β-silicon nitride, phosphorus-on-silicon substitution neighboring the nitrogen vacancy, S = 1/2 center of charge -3 and roughly Cs symmetry, on the N site coordinated by 3 Si at 1.74 Å on average | DFT-HSE06 (remark: its atoms moved far from the named sites) | spin population summed over all N atoms 0.32 electrons | spin population summed over all P atoms 0.56 electrons | spin population summed over all Si atoms 0.13 electrons